Calculated properties

## α-cristobalite SiO2(101) with a single-silanol density of 4.9 nm⁻², band of the O-H stretch of weakly hydrogen-bonded OH bonded to Si (the lower in wavenumber of 2 such; one mode per cell) at the reacting site after the step Hf-O-H* + HfCl4 → Hf-O-HfCl3* + HCl (earlier: HfCl4 binds at O-H and loses Cl as HCl, then H2O replaces the grafted group's Cl with OH, releasing HCl (three times)), 1.6 nm² cell
DFT (PBEsol) results
remark: not checked against measurements; the product may have lower forms
infrared intensity (per cell, field normal to the surface): 310 km/mol

## Si(001)-(2×1):H surface (termination intact outside the sites involved), band of the bend of GeH bonded to Ge and two Si (2 modes per cell) at the reacting site after the step SnH4(g) → SnH3* + H* (at the two atoms of one dimer (bare Ge and bare Ge)), 2.4 nm² cell
r2SCAN+rVV10 results
remark: not checked against measurements; this method's intensities are noisy on Si and Ge, and weak ones by twofold or more; the product may have lower forms
infrared intensity (per cell, field normal to the surface): 2.2 km/mol